First-principles data

gaseous GaOBr⁻, doublet, anion of: bromooxogallium
functional: ωB97X-D3(BJ)
Ga–O distance: 1.713 Å
Ga–Br distance: 2.484 Å
θ_Br-Ga-O: 125 °